DFT results

reaction Ru(C2H5)(Cp)* → Ru(C2H5)* + (Cp)* on Ru(10-15) / rev-vdW-DF2 / transition-state Ru–C bond length for the bond being broken 2.63 Å / magnitude of the TS imaginary frequency with the slab atoms held fixed 66 cm^-1 / net Bader charge on the adsorbate in the activated complex -0.57 e / E_ZPE(TS) − E_ZPE(IS) -0.06 eV